Simulation summary

## amorphous InGaZnO4 of low density (5.53 g/cm³), O atom (bonded to 2 In, 1 Ga and 1 Zn; 2.79 Å from the defect) at interstitial H (charge -1; as H on metal; nearest metals Zn at 1.6 Å, Zn at 2.0 Å, Zn at 2.6 Å, Ga at 3.1 Å and Ga at 3.2 Å)
r2SCAN results
remark: such values missed their lab check; a learned potential made the glass; usually not the lowest form at this charge
quadrupole coupling C_Q of ¹⁷O: 1.79 MHz
field-gradient asymmetry η: 0.32